Computed values

TASK run on interstitial C near the interface between nitrided SiO2 and the polar faces of 4H-SiC, 5.9 Å into the 4H-SiC from interface 1, the Si face, (0001), of 4H-SiC against nitrided SiO2, bonded to 1 C + 2 Si at charge +2, bonded to 1 C + 3 Si at charge -2 (remark: one site in one model; the same calculation in HSE06 missed its lab check) finished: ε(+2/+1) − E_VBM, 4H-SiC = 0.80 eV, ε(+1/0) − E_VBM, 4H-SiC = 1.37 eV
r²SCAN run on amorphous Ga-Zn mixed oxide with a molar Ga-to-Zn ratio of 1:5, Zn atom (bonded to 4 O; 2.20 Å from the defect) at an O vacancy (charge +2; the missing O was bonded to 2 Ga and 1 Zn; nearest metals Ga at 1.9 Å, Zn at 2.2 Å, Zn at 3.3 Å, Zn at 3.5 Å and Zn at 3.5 Å) (remark: not checked against measurements; a learned potential made the glass; includes a lasting rearrangement of the glass; without the cell's charged background, about 0.2 eV higher per unit of positive charge; with the core hole its sign may differ) finished: initial-state chemical shift of the Zn 1s binding energy from its mean in the defect-free film = 0.39 eV, Zn 1s BE shift (initial state only, same atom, defective minus pristine) = 0.03 eV
HSE06 on r2SCAN+rVV10 geometries run on Er-doped polar orthorhombic ZrO2 (Pca2₁) with Er on 6.25% of cation sites and charge-compensating vacancies on 1.56% of O sites, εxx = εyy = +2% referred to the polar phase's (001) plane, this phase's own lowest-energy orientation, one SQS realization, Zr30Er2O63 (remark: not checked against measurements; 4f levels left out) finished: energy of the highest filled state with respect to the polar Pca2_1 film's, with the anions as the alignment reference = -0.02 eV, conduction-band offset relative to the polar Pca21 film (anion-aligned) = 0.04 eV
r2SCAN+rVV10 run on bare Cu(100), band of the umbrella of CH3 bonded to N (mixed with the antisymmetric deformation of CH3 bonded to Si; 2 modes per cell) at the reacting site after the step SiMe3(NMe2) → SiMe3* + NMe2*, 1.0 nm² cell (remark: such values missed their lab check in r2SCAN+rVV10; the product may have lower forms) finished: ω_harm (lowest mode of the band) = 1402 1/cm, harmonic wave number of the uppermost mode in the band = 1428 1/cm
harmonic transition-state theory on rev-vdW-DF2 run on reaction Ni(dmap)2* → Ni(dmap)* + dmap* on Al/Ni-terminated NiAl(110) precovered with 1.8 CH3CH(CH2)CH3 per nm², 1.64 nm² cell, dmap: 1-dimethylamino-2-propoxide (remark: this method missed its lab check on clean surfaces' barriers; the path may rise further; any barrier to entering the layer is left out; only an estimate, as no saddle converged; may be too fast, as any rise to the separated fragments isn't counted; DFT didn't follow the whole path) finished: log10(sr) at 300 °C, with sr the reactive sticking coefficient without blocking by the layer = 0.0
r2SCAN+rVV10//rev-vdW-DF2 run on surface reaction HCOOH_ads → HCOO_ads + H_ads on Mo(321) with 3.0 × 10¹⁴ cm⁻² of preadsorbed (CH3)3CN, slab cell with a surface area of 1.67 nm² (remark: the same calculation in rev-vdW-DF2 missed its lab check on clean surfaces' barriers; the layer rearranges into a lower form than its reference; the layer has a lower arrangement that the search missed; counts from the reactant's rearranged layer; the search may have missed a lower arrangement of the layer) finished: barrier height from the adsorbed reactant to the transition state = 0.45 eV
r2SCAN ΔSCF on r2SCAN+rVV10 geometries run on (2×2)-O_hcp/Ru(0001) at θ_O = 0.25, surface O atom (bonded to 3 Ru, and to Ru of the adsorbate; 0.1 Å above the adsorbate-free surface's top heavy atom) beside intact adsorbed (benzene)(1,3-cyclohexadiene)ruthenium, coverage 0.99 × 10¹⁴ cm⁻² (remark: its lab check passed, but had no case like this; partly dissociated, with a bond stretched by over 18%; at best metastable, as a reacted form is lower) finished: O 1s core-level binding energy relative to EF (calibrated against one experimental peak) = 530.30 eV
HSE06-D3(BJ)//r2SCAN+rVV10 run on MnCl2 (10-14) surface, reaction Mn* + 2 Cl* + CH3SH(g) → Mn vacancy + MnCl(SCH3)(g) + HCl(g) at a top Mn atom (originally bonded to 5 Cl), 1.58 nm² slab cell (remark: r2SCAN+rVV10 missed its lab check on which materials etch) finished: overall ΔE per removed atom = 3.73 eV
TASK on r2SCAN geometries run on B-substituted In2O3 (Ia-3, 3.12% of In atoms replaced, dopant density 9.5×10²⁰ cm⁻³), dopants: neutral and periodic, site neighbors: 6 O, lattice: undoped r2SCAN, site symmetry: 1, SOC: off (remark: not checked against measurements; another form is close in energy, and other methods may prefer it) finished: electron–dopant scattering potential (rms matrix element × cell volume) for states 0.62 Å⁻¹ apart and 1.21 eV from the band edge = 81 eV Å³
ωB97M-V//ωB97X-D3(BJ) run on gas-phase reaction of Ni(acac)2 with SiH2Cl2 to form Ni(SiHCl2)(acac) and acetylacetone (Hacac), Hacac: acetylacetone (enol), acac: acetylacetonate (remark: not checked against measurements; a ground state's spin is unsure) finished: activation enthalpy ΔH‡ at 298 K for the singlet pathway from isolated reactants = 141.4 kJ mol⁻¹
HSE06 on r2SCAN geometries run on amorphous In-Ga-Zn oxide (In:Ga:Zn = 1:1:2), O atom (neighbours Ga at 1.87 Å (which has 4 O), Zn at 1.90 Å (3 O), In at 2.25 Å (6 O); 3.27 Å from the defect) at an O vacancy holding one H (charge 0; as H on metal; the missing O was bonded to 1 In, 1 Ga and 2 Zn; nearest metals In at 1.6 Å, Zn at 2.3 Å, Zn at 2.4 Å, Ga at 2.4 Å and Ga at 3.5 Å) (remark: a learned potential made the glass; this form is never the stable one in HSE06) finished: l = 0 component of the spin population in the atom's PAW augmentation sphere = 0.003 electrons, p spin population ρp inside the atom's PAW sphere = 0.057 electrons
TASK on r2SCAN+rVV10 geometries run on (001)-oriented polar orthorhombic Hf0.5Zr0.5O2 (space group Pca2_1) between short-circuited (110)-oriented tungsten electrodes, 8 cation planes thick, ordered alloy, bcc W strained to fit the film, abrupt single-domain model, polarization counted from cubic fluorite, with Mo in place of the metal of the electrode's first plane at its top interface, at the bottom electrode (remark: the same calculation in r2SCAN+rVV10 missed its lab check; includes any change in the interface's bonding) finished: Φn(P away from electrode) − Φn(P toward electrode) = -0.57 eV
TASK run on V_Ga near the HfO2/GaN(0001) interface, 4.2 Å inside GaN from its N-polar (000-1) interface with HfO2 (interface 2), bonded to 4 N (remark: one site in one model; a metastable level in HSE06; the same calculation in HSE06 missed its lab check) finished: 0/-1 trap level above the GaN valence band edge = 0.82 eV
rev-vdW-DF2 run on α-cristobalite SiO2(101) slab bearing 4.9 single silanols (≡Si-OH) per square nanometer of surface, band of the bend of CH bonded to two C and Hf (the 4th highest in wavenumber of 5 such; 2 modes per cell) at the reacting site before the step O-Hf(C5H5)(OH)2* + H2O → O-Hf(OH)3* + CpH (earlier: HfCp(NMe2)3 binds at O-H and loses NMe2 as HNMe2, then H2O replaces the grafted group's NMe2 with OH, releasing HNMe2 (twice)), 1.6 nm² per periodic cell (remark: not checked against measurements) finished: surface-normal component of the infrared intensity per cell = 0.9 km/mol
r²SCAN run on amorphous InGaZnO_x (In/Ga/Zn molar ratio 2/1/3), 11 O atoms (those within 4 Å of the defect) at an O vacancy (charge +2; the missing O was bonded to 2 In and 2 Zn; nearest metals Zn at 1.8 Å, In at 2.6 Å, Zn at 2.6 Å, In at 2.7 Å and In at 3.4 Å) (remark: not checked against measurements; a learned potential made the glass; includes a lasting rearrangement of the glass; without the cell's charged background, about 0.2 eV higher per unit of positive charge) finished: initial-state ⟨EB(defect) − EB(no defect)⟩ for the O 1s level of the same atoms = -0.25 eV
r2SCAN+rVV10 run on rhombohedral bismuth selenide (space group R-3m), Cu_Bi finished: Bader charge of the Cu atom in charge state -2 = 0.41 e
HSE06 run on wurtzite GaN (space group P63mc), As on N's site next to Fe on Ga's site, charge -1, spin 2, about C1 symmetry, nucleus: Ga with 4 N at 1.94 to 1.95 Å, 4.64 Å from the atom with the most spin (remark: the isotropic part lacks core polarization) finished: isotropic hf interaction constant a of ⁶⁹Ga = 15.4 MHz, anisotropic part (A∥ − a_iso)/2 of the ⁶⁹Ga hyperfine interaction = 0.99 MHz
LAK on r2SCAN geometries run on amorphous Ga-Zn oxide (Ga:Zn = 2:1), Ga atom (neighbours O at 1.90, 1.98, 2.00 and 2.04 Å; H at 1.57 Å; nearest metal Ga at 2.89 Å; 1.57 Å from the defect) at interstitial H (charge -1; as H on metal; nearest metals Ga at 1.6 Å, Ga at 2.5 Å, Ga at 2.9 Å, Ga at 3.0 Å and Ga at 3.2 Å) (remark: such values missed their lab check; a learned potential made the glass; usually not the lowest form at this charge) finished: nuclear quadrupole coupling constant C_Q of ⁷¹Ga = -33.5 MHz, electric field gradient asymmetry parameter = 0.81
r2SCAN+rVV10 run on bare a-InGaZnO4, etch step *GaF + HF(g) → *GaF-F + H (on 1 O), where F is shared with In (HF splitting its H-F bond; once the site has reacted with 1 HF), at a site with one Ga that starts bonded to O at 1.87, O at 1.89, O at 1.90, O at 1.94 and F at 2.20 Å, 1.16 nm² cell (remark: one patch of a glass that a learned potential made; the reference surface relaxed to a lower form) finished: pre-reaction highest occupied energy level of the slab with respect to vacuum = -6.44 eV, slab conduction band minimum (CBM) including surface states, relative to vacuum, before reaction = -4.50 eV
GGA-PBEsol run on monoclinic zirconia (space group P21/c), baddeleyite structure, a < b < c, β = 99°, (110)[001] shear, all other stress components relaxed finished: Cauchy shear stress τ under 15.8% shear deformation = 11.1 GPa, Cauchy shear stress τ under 16.6% shear deformation = 11.4 GPa
r2SCAN+rVV10 run on a free-standing (011) film of 8 cation layers cut from polar orthorhombic (Pca21) Hf0.5Zr0.5O2, polar axis c, Hf and Zr in alternate planes, 1×2 cell, with 1 × (F⁻ added on the positive face and O replaced by F on the negative face) per 75 Å² cell (remark: not checked against measurements; includes the effect of the field from its faces' net charge; the bare film is only metastable) finished: surface charge-pair formation energy E_f with respect to the clean film (per pair, HF in, H2O out, favorable if negative) = -4.558 eV
r2SCAN+rVV10//rev-vdW-DF2 run on Al(iPr-amd)I adsorbed on Al-terminated Ni2Al3(10-11), iPr-amd: N,N'-diisopropylacetamidinate (remark: the same calculation in rev-vdW-DF2 missed its lab check; some starts fell apart, so it may be short-lived) finished: formation energy w.r.t. Al(s) + CH4(g) + NH3(g) + HI(g) + H2(g) = 3.32 eV
ωB97M-V/SMD//B3LYP-D4 run on the aqueous cleavage of the Si-N bond of SiF3-NHSi(NH2)3 (a cluster model of silicon nitride) by water, 3 further explicit waters, in pure water, associative path (remark: this method missed its lab check) finished: reactant complex (RC) electronic energy relative to infinitely separated reactants = -41.0 kJ mol⁻¹, ΔEel (separated reactants → INT1 adduct) = -45.3 kJ mol⁻¹, second-step (H transfer) transition-state electronic energy relative to the reactants at infinite separation = -42.3 kJ mol⁻¹, ΔEel(separated reactants → adduct IM2) = -99.6 kJ mol⁻¹, electronic energy of TS3 (H transfer) relative to the separated reactants = -40.0 kJ mol⁻¹, relative electronic energy of intermediate 3 (adduct, separated reactants as zero) = -80.5 kJ mol⁻¹
RPBE run on CoSn (space group P6/mmm), CoSn-type structure, in shear on (0001) along [-12-10], other stresses relaxed finished: Cauchy shear stress τ under 21% shear deformation = 9.83 GPa, Cauchy shear stress τ under 24.5% shear deformation = 10.1 GPa, Cauchy shear stress τ under 28% shear deformation = 10.2 GPa, Cauchy shear stress τ under 31.5% shear deformation = 10.0 GPa, Cauchy shear stress τ under 35% shear deformation = 9.70 GPa
optB86b-vdW on r2SCAN geometries run on Ta2C (space group P-3m1), dissolved V, rich limits set by the pure elements or spontaneous vacancies, ignoring other compounds (remark: the same calculation in r2SCAN missed its lab check) finished: equilibrium activation energy for diffusion by the Ta vacancy mechanism, relative to its most stable site (Ta-rich limit) = 8.51 eV, equilibrium Ea for Ta-vacancy-assisted diffusion from the ground-state site, C-rich = 7.52 eV
rev-vdW-DF2 run on bare RuO2(110), ordered monolayer of the phosphonic acid C6H7O3P (R-PO(OH)2 → RPO3H* + H*, R = phenyl, H* on a surface anion), 2.55 molecules per nm², 1 per cell (remark: this kind of calculation missed its lab check; r2SCAN+rVV10's magnetism here may be an artefact; such tilts were far too large; without spin, though the layer may be magnetic) finished: θ_tilt of the chains (vs surface normal) = 37 °
BEEF-vdW on rescaled rev-vdW-DF2 geometries run on atomic Cl on the N-terminated ε-TaN(10-11) surface, 1.2 chlorine atoms per square nanometre, energetically most favourable site (remark: the same calculation in rev-vdW-DF2 missed its lab check on pure metals) finished: E_ads (Cl, ref. HCl − ½ H2 gas), negative if exothermic = -2.36 eV
r²SCAN run on amorphous InGaZnO_x (In/Ga/Zn molar ratio 1/4/1), Ga atom (bonded to 5 O at 1.87 to 2.01 Å), pristine, quenched model 5 (remark: such values missed their lab check; a learned potential made the glass) finished: nuclear quadrupole coupling constant C_Q of ⁷¹Ga = -13.7 MHz, electric field gradient asymmetry parameter = 0.84
HSE06 run on hafnon (hafnium silicate), Y_Hf-H_i complex, charge +1, spin 1/2, about C1 symmetry, nucleus: Hf with 8 O at 2.05 to 2.30 Å, 2.18 Å from the atom with the most spin finished: spin density integrated over the atom's Voronoi cell = -0.013 electrons, p contribution to the site's PAW-sphere spin magnetisation = -0.001 electrons, Nd↑ − Nd↓ in the atom's PAW sphere = -0.012 electrons
GGA-PBEsol run on polar orthorhombic (Pca21) ZrO2 with Lu on 6.25% of the cation sites and compensating vacancies on 1.56% of the O sites, (111) film at 0% biaxial strain, one quasi-random Zr30Lu2O63 cell, uniform polarization reversal with oxygen crossing the cation planes, through Pbcm (remark: not checked against measurements) finished: ΔEsw (switching barrier) = 141.2 meV per formula unit, E_reversed − E_initial (dopants fixed in place) = 1.9 meV per formula unit, c-axis spontaneous polarization, half the polarization change on switching = 66.1 μC/cm²
binary-encounter-Bethe (BEB) theory on Hartree-Fock orbitals with an ωB97M-V threshold run on gaseous TiH3, name: titanium trihydride (remark: not checked against measurements) finished: total ionization cross section at an incident electron energy of 70 eV = 5.41 Å², total ionization cross section at an incident electron energy of 100 eV = 5.12 Å², total ionization cross section at an incident electron energy of 200 eV = 3.97 Å², total ionization cross section at an incident electron energy of 500 eV = 2.32 Å², total ionization cross section at an incident electron energy of 1000 eV = 1.40 Å²
HSE06+D3(BJ) run on S vacancy plus Cl close to the interface between amorphous Al2O3 and a MoS2 monolayer, d = 1.5 Å from interface 1 into ML MoS2 (remark: one site in one model; a broken-symmetry spin state; this method missed its lab check) finished: isotropic Mo-95 hyperfine coupling constant of the atom with the largest spin density, charge state -2 = 43.8 MHz